DFT results

AuCsTeSe2 in #15
functional: HSE06
lattice parameter a: 6.884 Å
unit-cell parameter b: 13.88 Å
lattice constant c: 8.084 Å
mass per unit volume: 5.488 g cm⁻³
average distance from each atom to its closest neighbor: 2.693 Å
angle β between the conventional lattice vectors a and c: 105.4 deg

Ag2GeS2Se in #36
functional: PBEsol
atomic volume: 22.7 Å^3/atom

YCo9Si2 in I41/amd, Pt substituting for Co (12-fold site), 1 in 18
functional: PBEsol
energy of substitution: -0.73 eV

Ga2In3Mg4 in #12
functional: PBEsol
mean density of states in a window of roughly ±0.4 eV centred on EF: 0.372 states/eV per atom

P2S3 in #62
functional: r2SCAN+D3(BJ)
atomic volume: 20.3 Å^3/atom

BiSeBr, V_Br[0] center in a sheet, relative to the pure elements, supercell of 36 atoms
functional: HSE06
E_f: 2.07 eV

NiCoB (0 1 0) surface in #43, 6.9 Å slab
functional: r²SCAN
mean density of states in a window of roughly ±0.2 eV centred on EF: 0.882 states/eV per atom

wurtzite CdO (11-20) surface, 14.5 Å slab
functional: HISS
theoretical minimum direct band gap: 2.180 eV
measured: CdO (Fm-3m): smallest direct gap = 2.29 eV (polycrystal, optical, degenerate n-type, annealed at 1000 C, Burstein shifted, photocurrent spectroscopy)